r²SCAN predicts that orthorhombic LaRhPtAl5 (Imm2, no. 44) has a ρλ product along the least favorable axis of 22.8 ×10⁻¹⁶ Ω m².
r²SCAN predicts that Rb3YSb2O6 (P-3m1) has a V_zz(O) of 7.91 ×10²¹ V/m², an EFG asymmetry parameter η at the O site of 0.11, a magnitude of the O quadrupole coupling constant of 4.90 MHz and a maximum oxygen nuclear quadrupole resonance (NQR) frequency of 1.47 MHz.